Simulation summary

Cd3Zn2S2Te3 (100) (Imm2), 6.4-Å-thick slab by r²SCAN => calculated lowest direct band-gap energy E_dir 1.332 eV
CsAuClF2 (010) (C2/m), 9.8-Å-thick slab by r²SCAN (remark: doubtful) => calculated lowest direct band-gap energy E_dir 1.352 eV
CsK2At3 (P-3m1) by r2SCAN+rVV10 => calculated lowest direct band-gap energy E_dir 3.541 eV
SrCuBi intermetallic (P63/mmc), (11-20) surface, 4.6-Å-thick slab by r²SCAN => calculated lowest direct band-gap energy E_dir 1.153 eV
ordered Hg0.5Zn0.5Se (110) (I-42d), 4.2-Å-thick slab by N12-SX => calculated lowest direct band-gap energy E_dir 2.530 eV
BaCuSbSe3 (P21/m), (010) surface, 8.2 Å film by HSE => calculated lowest direct band-gap energy E_dir 1.837 eV
Sn3Si6C (010) (Imm2), 3.9-Å-thick slab by r²SCAN => calculated lowest direct band-gap energy E_dir 0.163 eV
BaSrTe2 (R3m), (11-20) surface, 7.0 Å film by HISS => calculated lowest direct band-gap energy E_dir 2.643 eV
Hf3S5Te (P31m), two-dimensional crystal, thickness of 4 layers by HSE12 => calculated lowest direct band-gap energy E_dir 2.272 eV
K2Sn3Te5 (C2/m), (100) surface, 13.6 Å film by HISS => calculated lowest direct band-gap energy E_dir 0.849 eV
KAlTi2O6 (potassium aluminum titanium oxide) (C2/c), (110) surface, 13.5-Å-thick slab by HSE => calculated lowest direct band-gap energy E_dir 5.623 eV
Fr2PtI6 (francium platinum iodide), thin (111)-oriented layer, ≈13-Å-thick layer with the outermost Fr substituted by Rb, indices in the ordered crystal's lattice basis by HSE12 => calculated lowest direct band-gap energy E_dir 1.849 eV